Relaxed structures from a DFT study of W on Ge's site in Ge4Se3S (P-1)

They can include metastable forms and reference structures, such as a clean host or a free molecule. Learned potentials proposed many of the starting structures, and made any amorphous part.

A periodic cell (Ge31S8Se24W, charge -1, atomic moments summing to 0.9 μB), relaxed in r2SCAN+rVV10:
64
Lattice="-11.7588 0.0165 -0.0215 3.5389 -2.9523 -10.8487 -3.7098 -11.5476 0.0072" pbc="T T T"
Ge -6.966 -7.72 -9.596
Ge -5.797 -13.476 -9.535
Ge -4.463 -4.845 -9.486
Ge -11.765 -13.19 -9.357
Ge -1 -7.736 -9.386
Ge 1.429 -4.77 -9.391
Se -8.318 -13.849 -9.307
Se -5.861 -10.95 -9.252
Ge -9.507 -10.598 -9.275
Ge -3.306 -10.628 -9.309
Se -6.99 -5.178 -9.296
Se -3.515 -8.085 -9.22
Se -9.465 -8.047 -9.176
Se -1.081 -5.174 -9.182
Se -2.47 -13.778 -9.105
Se -0.162 -10.817 -8.416
Se -6.501 -8.042 -7.096
S -4.054 -5.158 -7.107
S -9.854 -5.132 -7.065
S -8.738 -11.005 -7.046
Se -7.505 -2.329 -7.013
Se -1.745 -2.239 -7.032
S -3.117 -10.892 -6.849
Ge -6.384 -10.583 -6.758
Se -0.646 -7.871 -6.826
Ge -4 -7.578 -6.76
Ge -7.452 -4.838 -6.774
Ge -4.976 -1.88 -6.806
Ge -9.868 -7.526 -6.659
Ge -1.679 -4.763 -6.69
Ge -2.958 -13.301 -6.597
W -0.96 -10.228 -5.925
Ge -10.678 -10.091 -4.487
Ge -12.462 -12.292 -4.445
Ge -4.588 -9.683 -4.179
Ge -7.944 -7.028 -4.182
Ge -2.064 -6.787 -4.197
Ge -11.249 -3.9 -4.2
Ge -5.469 -3.973 -4.143
Ge -3.138 -1.143 -4.135
S -2.126 -9.26 -4.006
Se -10.056 -12.399 -3.865
S -7.834 -9.375 -3.898
Se -5.401 -6.507 -3.863
Se -11.293 -6.443 -3.86
S -8.926 -3.546 -3.911
Se -4.354 -12.23 -3.848
S -3.073 -3.568 -3.812
Se -10.856 -9.409 -1.969
Se -9.43 -0.58 -1.936
Se -4.901 -9.349 -1.651
Se -8.376 -6.479 -1.68
Se -2.493 -6.444 -1.668
Se -5.978 -3.618 -1.652
Se -11.847 -3.54 -1.696
Ge -13.315 -9.652 -1.578
Ge -7.477 -9.629 -1.569
Ge -8.544 -3.905 -1.589
Se -3.547 -0.66 -1.64
Ge -2.61 -3.892 -1.452
Ge -10.86 -6.921 -1.401
Ge -5.003 -6.82 -1.375
Ge -0.13 -1.021 -1.39
Ge -6.039 -1.083 -1.318

A periodic cell (Ge31S8Se24W, charge -1, atomic moments summing to 2.4 μB), relaxed in r2SCAN+rVV10 with forces of up to 0.17 eV/Å left:
64
Lattice="-11.7588 0.0165 -0.0215 3.5389 -2.9523 -10.8487 -3.7098 -11.5476 0.0072" pbc="T T T"
Ge -5.853 -13.483 -9.564
Ge -7.006 -7.713 -9.581
Ge -4.502 -4.856 -9.476
Ge -3.399 -10.603 -9.363
Ge -1.057 -7.737 -9.421
Ge 1.396 -4.775 -9.377
Se -8.365 -13.86 -9.316
Ge -11.784 -13.228 -9.347
Se -5.954 -10.954 -9.291
Ge -9.53 -10.615 -9.263
Se -7.025 -5.177 -9.257
Se -9.497 -8.071 -9.155
Se -3.572 -8.06 -9.228
Se -1.121 -5.186 -9.181
Se -2.492 -13.784 -9.1
Se -0.184 -10.865 -8.414
Se -6.517 -8.055 -7.078
S -4.089 -5.153 -7.1
Se -1.804 -2.23 -7.055
S -8.767 -11.015 -7.022
S -9.918 -5.12 -7.043
Se -7.535 -2.343 -6.985
S -3.191 -10.864 -6.938
Se -0.69 -7.91 -6.865
Ge -6.385 -10.601 -6.787
Ge -4.998 -1.902 -6.795
Ge -4.018 -7.58 -6.74
Ge -7.514 -4.851 -6.734
Ge -1.717 -4.749 -6.699
Ge -3.026 -13.244 -6.592
Ge -9.918 -7.524 -6.627
W -1.014 -10.273 -5.928
Ge -10.508 -9.969 -4.641
Ge -12.47 -12.375 -4.382
Ge -7.803 -7.118 -4.214
Ge -2.03 -6.795 -4.197
Ge 0.476 -3.889 -4.185
Ge -4.728 -9.632 -4.102
Ge -5.456 -3.953 -4.142
Ge -3.167 -1.132 -4.121
S -2.082 -9.259 -3.965
Se -10.057 -12.389 -3.907
Se -4.389 -12.191 -3.87
Se -5.33 -6.501 -3.85
Se -11.267 -6.412 -3.906
S -8.944 -3.512 -3.922
S -7.467 -9.447 -3.817
S -3.069 -3.561 -3.814
Se -10.754 -9.397 -2.032
Se -9.402 -0.58 -1.919
Se -8.329 -6.486 -1.739
Se -2.435 -6.438 -1.651
Se -5.983 -3.606 -1.655
Se -11.845 -3.498 -1.702
Ge -13.211 -9.63 -1.573
Se -4.774 -9.338 -1.553
Ge -8.538 -3.923 -1.586
Se -3.52 -0.703 -1.608
Ge -7.34 -9.672 -1.463
Ge -10.808 -6.93 -1.452
Ge -2.597 -3.894 -1.451
Ge -6.034 -1.061 -1.361
Ge -0.133 -0.976 -1.418
Ge -4.936 -6.8 -1.349

A periodic cell (Ge31S8Se24W, charge +1, atomic moments summing to 2.5 μB), relaxed in r2SCAN+rVV10 with forces of up to 0.23 eV/Å left:
64
Lattice="-11.7588 0.0165 -0.0215 3.5389 -2.9523 -10.8487 -3.7098 -11.5476 0.0072" pbc="T T T"
Ge -6.968 -7.683 -9.582
Ge -5.795 -13.459 -9.525
Ge -4.469 -4.827 -9.468
Ge -11.756 -13.213 -9.376
Ge -1.031 -7.754 -9.422
Ge 1.403 -4.778 -9.412
Se -8.315 -13.826 -9.309
Ge -9.481 -10.58 -9.294
Ge -3.312 -10.59 -9.301
Se -7.001 -5.144 -9.285
Se -2.476 -13.768 -9.159
Se -5.856 -10.933 -9.232
Se -3.539 -8.065 -9.208
Se -9.481 -8.029 -9.224
Se -1.105 -5.201 -9.174
Se -0.124 -10.848 -8.44
Se -6.532 -8.019 -7.08
S -9.892 -5.13 -7.08
S -4.085 -5.13 -7.087
S -8.754 -10.975 -7.037
Se -7.509 -2.309 -7.012
Se -1.728 -2.229 -7.022
Se -0.65 -7.914 -6.852
S -3.031 -10.898 -6.83
Ge -6.409 -10.556 -6.752
Ge -7.477 -4.824 -6.785
Ge -4.982 -1.863 -6.814
Ge -9.836 -7.513 -6.732
Ge -4.039 -7.548 -6.733
Ge -1.706 -4.755 -6.698
Ge 0.774 -1.825 -6.672
W -0.864 -10.292 -5.943
Ge -4.457 -9.813 -4.307
Ge -12.547 -12.556 -4.232
Ge -10.342 -9.906 -4.236
Ge -8.004 -6.9 -4.247
Ge -2.039 -6.816 -4.241
Ge -5.451 -3.988 -4.177
Ge 0.406 -3.865 -4.185
Ge -3.106 -1.216 -4.199
S -2.014 -9.333 -3.967
Se -4.305 -12.322 -3.855
S -8.008 -9.342 -3.942
Se -5.46 -6.53 -3.901
Se -11.294 -6.41 -3.884
S -8.956 -3.403 -3.938
Se -10.101 -12.344 -3.796
S -3.055 -3.621 -3.821
Se -4.955 -9.385 -1.792
Se -10.844 -9.323 -1.833
Se -9.431 -0.611 -1.816
Se -2.517 -6.515 -1.696
Se -8.41 -6.381 -1.74
Se -11.854 -3.553 -1.691
Se -5.962 -3.628 -1.671
Se -3.519 -0.693 -1.681
Ge -13.323 -9.657 -1.526
Ge -7.474 -9.708 -1.537
Ge -8.509 -3.839 -1.532
Ge -5.035 -6.868 -1.422
Ge -10.896 -6.779 -1.405
Ge -2.619 -3.97 -1.444
Ge -0.179 -1.031 -1.358
Ge -5.985 -1.12 -1.264

A periodic cell (Ge31S8Se24W, charge +3, atomic moments summing to 0.9 μB), relaxed in r2SCAN+rVV10 with forces of up to 0.12 eV/Å left:
64
Lattice="-11.7588 0.0165 -0.0215 3.5389 -2.9523 -10.8487 -3.7098 -11.5476 0.0072" pbc="T T T"
Se 0.053 -11.091 -9.752
Ge -7.002 -7.519 -9.792
Ge -11.77 -13.859 -9.572
Ge -1.115 -7.768 -9.495
Ge -5.912 -13.235 -9.435
Ge -8.983 -10.549 -9.394
Ge -3.62 -10.512 -9.387
Ge 1.345 -5.05 -9.418
Ge -4.502 -4.65 -9.397
Se -2.473 -14.06 -9.276
Se -9.414 -8.075 -9.338
Se -7.069 -4.977 -9.173
Se -8.396 -13.67 -9.117
Se -3.585 -8.036 -9.12
Se -1.153 -5.273 -9.133
Se -6.07 -10.769 -8.819
W -11.885 -10.982 -7.5
S -2.473 -11.184 -7.127
Se -0.47 -8.512 -7.058
Se -6.573 -7.696 -7.066
S -9.471 -10.818 -7.039
S -9.938 -5.356 -7.049
S -4.046 -5.007 -7.03
Se -1.648 -2.195 -7.009
Se -7.751 -1.915 -7.05
Ge -9.804 -7.765 -6.804
Ge 0.89 -2.013 -6.783
Ge -1.659 -4.713 -6.658
Ge -8.934 -13.196 -6.624
Ge -4.038 -7.368 -6.614
Ge -7.598 -5.12 -6.633
Ge -6.55 -9.995 -5.905
Ge -2.031 -6.916 -4.205
Ge -6.844 -12.661 -4.132
Ge -4.357 -9.794 -4.134
Ge -10.373 -9.691 -4.109
Ge -7.99 -6.784 -4.092
Ge -11.282 -3.956 -4.144
Ge -5.473 -3.826 -4.132
Ge -9.025 -1.167 -4.103
S -2.027 -9.351 -3.894
S -7.931 -9.246 -3.864
Se -5.451 -6.402 -3.929
Se -4.306 -12.272 -3.84
Se -10.205 -12.237 -3.799
Se -11.277 -6.503 -3.82
S -8.902 -3.577 -3.785
S -3.062 -3.499 -3.839
Se -4.948 -9.306 -1.767
Se -2.517 -6.401 -1.746
Se -3.545 -0.642 -1.651
Se -10.797 -9.353 -1.626
Se -8.372 -6.446 -1.595
Se -5.944 -3.56 -1.605
Se -11.849 -3.531 -1.63
Se -9.416 -0.65 -1.627
Ge -13.342 -9.664 -1.517
Ge -5.027 -6.735 -1.47
Ge -2.639 -3.871 -1.462
Ge -7.417 -9.682 -1.445
Ge -8.468 -3.879 -1.412
Ge -10.878 -6.835 -1.336
Ge -6.04 -1.022 -1.294
Ge -0.145 -1.026 -1.345

A periodic cell (Ge31S8Se24W, charge +4), relaxed in r2SCAN+rVV10 with forces of up to 0.11 eV/Å left:
64
Lattice="-11.7588 0.0165 -0.0215 3.5389 -2.9523 -10.8487 -3.7098 -11.5476 0.0072" pbc="T T T"
Ge -3.577 -10.501 -9.585
Ge -1.095 -7.744 -9.453
Ge -6.98 -7.587 -9.517
Ge -11.699 -13.388 -9.376
Ge -5.931 -13.376 -9.404
Ge -9.354 -10.581 -9.352
Ge 1.406 -4.89 -9.381
Ge -4.474 -4.707 -9.287
Se -6.063 -10.861 -9.167
Se -9.478 -8.031 -9.19
Se -3.626 -7.987 -9.232
Se -1.12 -5.19 -9.195
Se -7.016 -5.026 -9.192
Se -2.401 -13.858 -9.111
Se -0.131 -10.926 -8.987
Se -8.344 -13.768 -8.778
S -3.157 -10.857 -7.166
S -8.927 -10.767 -6.952
Se -6.567 -7.889 -7.002
S -9.957 -5.194 -7.042
S -3.99 -5.183 -6.961
Se -0.709 -8.091 -6.904
Se -1.526 -2.271 -6.907
Ge -2.842 -13.152 -6.785
Ge -6.528 -10.417 -6.653
Ge -9.906 -7.628 -6.686
Ge -4.019 -7.605 -6.705
Ge -7.601 -4.851 -6.715
Ge -1.564 -4.879 -6.706
Se -7.689 -2.182 -6.747
Ge -0.876 -10.579 -6.608
Ge -8.916 -13.057 -6.283
W -9.109 -1.345 -4.624
Ge -2.97 -1.381 -4.546
Ge -5.318 -4.134 -4.411
Ge -7.916 -6.918 -4.189
Se -10.431 -12.156 -4.063
Ge -4.252 -9.729 -4.107
Ge -10.279 -9.526 -4.115
Ge 0.081 -4.041 -4.08
Se -3.639 -12.317 -4.037
Ge -2.124 -6.862 -4.027
S -9.183 -3.479 -3.992
Se -5.396 -6.605 -3.865
S -2.986 -3.683 -3.855
S -7.901 -9.3 -3.829
Se -11.37 -6.472 -3.779
S -1.951 -9.235 -3.737
Se -9.195 -0.727 -2.081
Se -3.538 -0.736 -2.011
Se -6.017 -3.581 -1.893
Se -8.391 -6.373 -1.679
Se -4.866 -9.44 -1.623
Se -10.728 -9.319 -1.607
Ge -8.459 -3.878 -1.588
Se -11.855 -3.566 -1.604
Ge -13.207 -9.758 -1.455
Ge -7.387 -9.796 -1.496
Se -2.524 -6.447 -1.521
Ge -6.024 -1.09 -1.548
Ge 0.074 -1.057 -1.472
Ge -2.652 -3.88 -1.388
Ge -5.017 -6.876 -1.339
Ge -10.882 -6.771 -1.279

A periodic cell (Ge31S8Se24W, charge +2, atomic moments summing to 1.7 μB), relaxed in r2SCAN+rVV10 with forces of up to 0.12 eV/Å left:
64
Lattice="-11.7588 0.0165 -0.0215 3.5389 -2.9523 -10.8487 -3.7098 -11.5476 0.0072" pbc="T T T"
Ge -3.574 -10.501 -9.609
Ge -5.934 -13.4 -9.463
Ge -1.09 -7.747 -9.474
Ge -6.974 -7.584 -9.506
Ge -11.709 -13.408 -9.359
Ge -9.35 -10.577 -9.36
Ge 1.407 -4.895 -9.375
Ge -4.501 -4.734 -9.335
Se -6.062 -10.886 -9.21
Se -9.478 -8.025 -9.189
Se -3.617 -7.994 -9.243
Se -1.111 -5.205 -9.202
Se -2.416 -13.86 -9.098
Se -7.025 -5.048 -9.118
Se -0.122 -10.939 -8.981
Se -8.369 -13.778 -8.932
S -3.163 -10.845 -7.182
S -8.905 -10.801 -6.983
Se -6.544 -7.949 -7.005
S -9.991 -5.193 -7.03
S -3.997 -5.162 -7.005
Se -0.706 -8.102 -6.918
Se -1.561 -2.263 -6.931
Ge -2.878 -13.151 -6.774
Se -7.685 -2.21 -6.771
Ge -6.5 -10.468 -6.687
Ge -9.909 -7.63 -6.682
Ge -4.009 -7.576 -6.714
Ge -1.581 -4.865 -6.697
Ge -0.881 -10.587 -6.591
Ge -7.638 -4.829 -6.587
Ge -8.855 -13.133 -6.367
W -12.821 -12.799 -4.711
Ge -2.885 -1.33 -4.427
Ge -7.918 -6.924 -4.172
Ge -5.39 -4.03 -4.232
Se -10.351 -12.204 -4.069
Ge -4.297 -9.71 -4.102
Ge -10.279 -9.604 -4.138
Ge -2.088 -6.848 -4.057
Ge 0.28 -4.004 -4.096
Se -3.827 -12.291 -3.978
S -9.086 -3.526 -3.972
Se -5.397 -6.55 -3.85
S -7.891 -9.323 -3.84
S -1.979 -9.24 -3.76
Se -11.329 -6.484 -3.807
S -3.004 -3.661 -3.83
Se -9.249 -0.702 -2.123
Se -3.497 -0.717 -1.905
Se -5.993 -3.577 -1.762
Se -8.401 -6.368 -1.689
Se -4.881 -9.416 -1.617
Se -10.752 -9.336 -1.629
Se -2.515 -6.444 -1.558
Se -11.844 -3.573 -1.617
Ge -13.234 -9.774 -1.476
Ge -7.401 -9.771 -1.498
Ge -8.524 -3.822 -1.548
Ge -6.023 -1.074 -1.545
Ge -2.633 -3.875 -1.4
Ge 0.057 -1.068 -1.425
Ge -5.014 -6.864 -1.341
Ge -10.88 -6.792 -1.313

A periodic cell (Ge31S8Se24W, atomic moments summing to 1.7 μB), relaxed in r2SCAN+rVV10 with forces of up to 0.12 eV/Å left:
64
Lattice="-11.7588 0.0165 -0.0215 3.5389 -2.9523 -10.8487 -3.7098 -11.5476 0.0072" pbc="T T T"
Ge -11.773 -13.411 -9.474
Ge -6.948 -7.657 -9.537
Ge -5.809 -13.442 -9.434
Ge -9.362 -10.608 -9.389
Ge -3.489 -10.514 -9.445
Ge -1.053 -7.716 -9.413
Ge -4.463 -4.801 -9.386
Ge 1.385 -4.786 -9.348
Se -8.33 -13.808 -9.181
Se -5.998 -10.904 -9.216
Se -9.457 -8.061 -9.215
Se -3.584 -7.986 -9.202
Se -7.002 -5.121 -9.217
Se -1.116 -5.173 -9.127
Se -0.12 -10.966 -8.952
Se -2.447 -13.801 -8.95
S -8.85 -10.917 -7.041
S -3.164 -10.812 -7.032
Se -6.534 -7.975 -7.028
S -9.918 -5.23 -7.034
S -4.049 -5.119 -7.019
Se -0.661 -8.135 -6.901
Se -7.506 -2.316 -6.948
Se -1.66 -2.188 -6.919
Ge -8.664 -13.325 -6.661
Ge -6.469 -10.514 -6.714
Ge -9.897 -7.659 -6.698
Ge -4.01 -7.535 -6.695
Ge -7.531 -4.903 -6.692
Ge -1.651 -4.735 -6.637
Ge -2.793 -13.125 -6.499
Ge -0.846 -10.749 -6.502
W -8.748 -1.336 -4.925
Ge -11.262 -3.99 -4.275
Ge -10.213 -9.749 -4.207
Ge -7.911 -6.912 -4.151
Ge -6.916 -12.645 -4.085
Ge -2.093 -6.853 -4.114
Ge -5.453 -3.924 -4.108
Se -10.132 -12.276 -3.999
Ge -4.508 -9.632 -4.046
S -8.902 -3.605 -4.018
Se -4.436 -12.182 -3.855
Se -11.314 -6.522 -3.86
S -7.844 -9.315 -3.79
S -2.106 -9.242 -3.822
Se -5.398 -6.474 -3.806
S -3.082 -3.524 -3.758
Se -9.399 -0.709 -2.407
Se -11.806 -3.571 -1.76
Se -10.781 -9.386 -1.716
Se -8.41 -6.39 -1.675
Ge -13.286 -9.849 -1.6
Se -2.509 -6.414 -1.602
Ge -8.53 -3.826 -1.588
Se -5.993 -3.55 -1.643
Se -3.652 -0.63 -1.606
Se -4.936 -9.319 -1.533
Ge 0.002 -1.064 -1.492
Ge -6.186 -1.02 -1.45
Ge -7.478 -9.642 -1.408
Ge -10.901 -6.848 -1.376
Ge -2.57 -3.867 -1.405
Ge -5.015 -6.775 -1.299

A periodic cell (Ge31S8Se24W, charge -2), relaxed in r2SCAN+rVV10 with forces of up to 0.27 eV/Å left:
64
Lattice="-11.7588 0.0165 -0.0215 3.5389 -2.9523 -10.8487 -3.7098 -11.5476 0.0072" pbc="T T T"
Ge -6.951 -7.703 -9.506
Ge -5.775 -13.508 -9.41
Ge -11.718 -13.434 -9.358
Ge -9.381 -10.623 -9.36
Ge -3.431 -10.572 -9.405
Ge -1.022 -7.697 -9.375
Ge -4.466 -4.842 -9.399
Ge 1.388 -4.718 -9.348
Se -8.328 -13.848 -9.207
Se -5.961 -10.95 -9.24
Se -9.457 -8.069 -9.179
Se -3.564 -8.014 -9.217
Se -7.004 -5.168 -9.207
Se -1.123 -5.137 -9.167
Se -2.404 -13.763 -8.89
Se -0.096 -10.996 -8.873
S -8.8 -10.972 -7.04
S -3.164 -10.806 -7.017
Se -6.497 -8.057 -7.021
S -9.925 -5.185 -7.038
S -4.054 -5.159 -7.039
Se -0.667 -8.048 -6.905
Se -1.685 -2.224 -6.931
Ge -6.419 -10.602 -6.75
Se -7.46 -2.362 -6.838
Ge -9.96 -7.6 -6.672
Ge -3.977 -7.583 -6.724
Ge -7.515 -4.928 -6.678
Ge -1.642 -4.735 -6.676
Ge -4.888 -1.846 -6.697
Ge -2.641 -13.075 -6.367
Ge -12.618 -10.896 -6.355
W -8.713 -1.333 -4.904
Ge -11.252 -3.944 -4.298
Ge -10.233 -9.763 -4.228
Ge -7.935 -6.893 -4.187
Ge -6.966 -12.606 -4.094
Ge -2.125 -6.819 -4.101
Ge -5.488 -3.879 -4.079
S -8.879 -3.653 -4.058
Se -10.093 -12.278 -3.984
Ge -4.532 -9.604 -4.037
Se -11.353 -6.503 -3.857
Se -4.494 -12.144 -3.824
S -7.853 -9.294 -3.788
S -2.136 -9.194 -3.789
Se -5.432 -6.437 -3.8
S -3.114 -3.481 -3.736
Se -9.412 -0.719 -2.448
Se -11.828 -3.533 -1.772
Se -10.802 -9.374 -1.739
Se -8.438 -6.374 -1.682
Ge -13.308 -9.869 -1.599
Se -2.533 -6.361 -1.581
Ge -8.592 -3.813 -1.618
Se -6.046 -3.506 -1.628
Se -3.692 -0.587 -1.6
Se -4.956 -9.282 -1.532
Ge -0.01 -1.019 -1.483
Ge -7.498 -9.6 -1.408
Ge -10.923 -6.838 -1.38
Ge -2.589 -3.816 -1.389
Ge -6.225 -0.957 -1.425
Ge -5.045 -6.741 -1.296

A periodic cell (Ge31S8Se24W, charge -1, atomic moments summing to 0.9 μB), relaxed in r2SCAN+rVV10 with forces of up to 0.18 eV/Å left:
64
Lattice="-11.7588 0.0165 -0.0215 3.5389 -2.9523 -10.8487 -3.7098 -11.5476 0.0072" pbc="T T T"
Ge -3.477 -10.525 -9.45
Ge -6.95 -7.671 -9.531
Ge -5.773 -13.466 -9.409
Ge -11.751 -13.439 -9.448
Ge -9.383 -10.624 -9.388
Ge -1.041 -7.71 -9.403
Ge -4.457 -4.814 -9.391
Ge 1.39 -4.752 -9.363
Se -8.306 -13.823 -9.186
Se -5.99 -10.919 -9.224
Se -9.456 -8.071 -9.22
Se -3.578 -7.986 -9.216
Se -7 -5.134 -9.223
Se -1.117 -5.161 -9.147
Se -2.413 -13.79 -8.935
Se -0.122 -10.995 -8.938
S -9.919 -5.225 -7.051
S -8.84 -10.937 -7.048
S -3.181 -10.797 -7.049
Se -6.524 -7.996 -7.027
S -4.047 -5.126 -7.025
Se -0.658 -8.121 -6.908
Se -7.459 -2.32 -6.92
Se -1.625 -2.205 -6.916
Ge -6.464 -10.54 -6.726
Ge -9.914 -7.649 -6.705
Ge -3.995 -7.545 -6.71
Ge -7.527 -4.897 -6.697
Ge -1.632 -4.731 -6.653
Ge -4.914 -1.805 -6.674
Ge -0.891 -10.827 -6.458
Ge -2.685 -13.07 -6.41
W -8.733 -1.351 -4.961
Ge -11.271 -3.971 -4.285
Ge -10.222 -9.761 -4.206
Ge -7.92 -6.917 -4.16
Ge -6.959 -12.628 -4.074
Ge -4.52 -9.623 -4.054
Ge -2.1 -6.847 -4.112
Ge -5.467 -3.906 -4.101
S -8.907 -3.628 -4.05
Se -10.117 -12.28 -3.981
Se -11.328 -6.514 -3.86
Se -4.49 -12.163 -3.838
S -7.846 -9.316 -3.784
S -2.111 -9.231 -3.82
Se -5.41 -6.459 -3.802
S -3.098 -3.508 -3.751
Se -9.406 -0.721 -2.438
Se -11.819 -3.554 -1.768
Se -10.785 -9.387 -1.721
Se -8.42 -6.387 -1.68
Ge -13.296 -9.871 -1.609
Se -2.509 -6.396 -1.596
Ge -8.55 -3.818 -1.618
Se -6.014 -3.534 -1.641
Se -3.684 -0.616 -1.588
Se -4.936 -9.305 -1.547
Ge -0.012 -1.035 -1.496
Ge -7.478 -9.627 -1.401
Ge -10.911 -6.848 -1.38
Ge -2.577 -3.847 -1.4
Ge -6.215 -0.996 -1.425
Ge -5.017 -6.766 -1.296

A periodic cell (Ge31S8Se24W, charge +1, atomic moments summing to 2.5 μB), relaxed in r2SCAN+rVV10 with forces of up to 0.17 eV/Å left:
64
Lattice="-11.7588 0.0165 -0.0215 3.5389 -2.9523 -10.8487 -3.7098 -11.5476 0.0072" pbc="T T T"
Ge -11.763 -13.435 -9.496
Ge -5.819 -13.435 -9.457
Ge -3.508 -10.513 -9.5
Ge -6.949 -7.641 -9.537
Ge -9.337 -10.603 -9.394
Ge -1.061 -7.756 -9.428
Ge -4.454 -4.784 -9.367
Ge 1.405 -4.849 -9.356
Se -6.001 -10.907 -9.2
Se -9.459 -8.056 -9.22
Se -3.589 -7.998 -9.198
Se -6.99 -5.11 -9.192
Se -8.318 -13.8 -9.134
Se -1.099 -5.223 -9.129
Se -2.449 -13.841 -9.015
Se -0.108 -10.977 -8.992
S -3.134 -10.856 -7.08
S -8.871 -10.889 -7.036
Se -6.528 -7.956 -7.025
S -9.927 -5.24 -7.031
S -4.026 -5.133 -7.008
Se -7.538 -2.296 -6.96
Se -0.638 -8.139 -6.888
Se -1.636 -2.224 -6.925
Ge -6.491 -10.488 -6.692
Ge -9.846 -7.671 -6.699
Ge -4.003 -7.551 -6.683
Ge -7.548 -4.888 -6.672
Ge -8.721 -13.289 -6.609
Ge -2.9 -13.173 -6.617
Ge -0.828 -10.647 -6.591
Ge -1.624 -4.787 -6.646
W -8.77 -1.335 -4.897
Ge -10.221 -9.656 -4.164
Ge -7.908 -6.907 -4.157
Ge 0.4 -4.007 -4.178
Ge -2.107 -6.841 -4.094
Ge -5.411 -3.947 -4.136
Ge -3.189 -1.107 -4.097
Se -10.152 -12.245 -4.023
Ge -4.482 -9.647 -4.042
S -8.93 -3.593 -4.02
Se -4.427 -12.21 -3.849
S -7.85 -9.311 -3.793
S -2.084 -9.235 -3.813
Se -11.32 -6.501 -3.842
Se -5.395 -6.493 -3.818
S -3.05 -3.527 -3.755
Se -9.39 -0.709 -2.392
Se -10.784 -9.363 -1.687
Se -8.389 -6.377 -1.675
Se -11.809 -3.559 -1.706
Se -6.009 -3.531 -1.675
Ge -13.29 -9.839 -1.583
Se -2.492 -6.431 -1.58
Ge -8.533 -3.818 -1.573
Se -3.647 -0.639 -1.612
Se -4.941 -9.326 -1.541
Ge -6.178 -1.009 -1.455
Ge -0.002 -1.046 -1.473
Ge -7.478 -9.654 -1.41
Ge -2.584 -3.884 -1.39
Ge -10.879 -6.816 -1.35
Ge -5.006 -6.779 -1.312

A periodic cell (Ge31S8Se24W, charge +3, atomic moments summing to 0.9 μB), relaxed in r2SCAN+rVV10:
64
Lattice="-11.7588 0.0165 -0.0215 3.5389 -2.9523 -10.8487 -3.7098 -11.5476 0.0072" pbc="T T T"
Ge -3.58 -10.498 -9.609
Ge -1.086 -7.76 -9.451
Ge -6.969 -7.587 -9.51
Ge -11.695 -13.415 -9.359
Ge -5.924 -13.399 -9.429
Ge -9.347 -10.583 -9.35
Ge 1.416 -4.904 -9.378
Ge -4.487 -4.719 -9.302
Se -6.062 -10.885 -9.19
Se -9.469 -8.034 -9.181
Se -3.616 -7.991 -9.242
Se -1.104 -5.214 -9.202
Se -2.404 -13.87 -9.106
Se -7.016 -5.045 -9.136
Se -0.126 -10.949 -8.976
Se -8.343 -13.775 -8.823
S -3.18 -10.855 -7.188
S -8.913 -10.778 -6.966
Se -6.539 -7.939 -7.006
S -9.982 -5.199 -7.034
S -3.983 -5.181 -6.983
Se -0.699 -8.128 -6.891
Se -1.537 -2.295 -6.921
Ge -2.863 -13.154 -6.789
Se -7.677 -2.209 -6.758
Ge -6.508 -10.454 -6.67
Ge -9.898 -7.632 -6.676
Ge -4 -7.599 -6.709
Ge -1.561 -4.897 -6.705
Ge -0.907 -10.612 -6.607
Ge -7.625 -4.847 -6.628
Ge -8.895 -13.086 -6.304
W -12.806 -12.795 -4.693
Ge -2.888 -1.351 -4.475
Ge -5.343 -4.064 -4.332
Ge -7.898 -6.907 -4.197
Se -10.413 -12.125 -4.078
Ge -4.275 -9.723 -4.101
Ge -10.265 -9.508 -4.124
Ge 0.177 -4.009 -4.058
Se -3.791 -12.306 -3.99
Ge -2.088 -6.87 -4.049
S -9.17 -3.492 -4.043
Se -5.387 -6.561 -3.855
S -7.886 -9.295 -3.822
S -1.955 -9.255 -3.755
Se -11.339 -6.475 -3.794
S -3.001 -3.668 -3.82
Se -9.248 -0.728 -2.119
Se -3.538 -0.718 -1.965
Se -6.052 -3.542 -1.863
Se -8.396 -6.348 -1.702
Se -4.867 -9.416 -1.61
Se -10.729 -9.323 -1.615
Ge -8.536 -3.824 -1.64
Se -11.868 -3.574 -1.581
Ge -6.051 -1.054 -1.562
Ge -13.21 -9.771 -1.47
Ge -7.384 -9.779 -1.489
Se -2.51 -6.467 -1.539
Ge -2.651 -3.902 -1.373
Ge 0.046 -1.06 -1.432
Ge -5.008 -6.868 -1.341
Ge -10.87 -6.772 -1.3
